Simulation summary

Compound	Symmetry	System	Theory	Energy of formation [eV/atom]	measured
Ir0.75Pd0.25Ge	Pnma	random alloy	r2SCAN	-0.39	-
MoO5Te	P21/c, no. 14	-	r²SCAN+rVV10	-1.66	-
CdSi0.5Sn0.5As2	I-42d, no. 122	randomly substituted solid solution	r²SCAN+rVV10	-0.17	-
alpha-MnSe	Fm-3m	-	r2SCAN	-0.90	formation enthalpy -177.9 kJ/mol (α, 298 K)
SiSeS	P21/c, no. 14	-	r²SCAN+rVV10	-0.62	-
Ga3MnSc3Ge2	P-62m, no. 189	-	r2SCAN	-0.63	-
Ba2MgMoO6	Fm-3m	-	r2SCAN	-2.89	-
delta-tungsten mononitride	P-6m2, no. 187	-	r2SCAN	-0.15	formation enthalpy -24.5 kJ/mol (δ, WC-type, 298 K)